Computed values

1. Cu(110) (clean surface), ordered monolayer of the phosphonic acid C4H11O3P (R-PO(OH)2 → RPO3H* + ½ H2, R = butyl), 4.46 molecules per square nanometre, with 2 in the computational cell: BEEF-vdW on rev-vdW-DF2 geometries (remark: this kind of calculation missed its lab check; such changes were mostly too negative; a thicker slab binds a little more weakly) Φ_coated − Φ_uncoated -0.33 eV